First-principles data

Y2MoO6 in I-42m; PET-OMat-S (machine-learned potential); lowest Γ-point phonon frequency excluding acoustic modes (imaginary reported as negative) 79.17 cm⁻¹
Na3AgCl3Br in Pm-3m; AM05; ΔEf -1.3 eV per atom
ordered Ge₀.₆₂₅Si₀.₃₇₅ in Cm, +2% equibiaxial strain in (010); B3LYP+SOC; V/N 23 A^3/atom
Ag1 As2 Cd1 La1 in P3m1; PET-OMAD-S (machine-learned potential); elastic stiffness c44 15.33 GPa; isotropic Poisson ratio (VRH) 0.342; longitudinal sound velocity vl (polycrystalline) 3.729 km s⁻¹; polycrystalline shear wave velocity 1.828 km s⁻¹; elastic-constant Debye temperature TD 213.7 K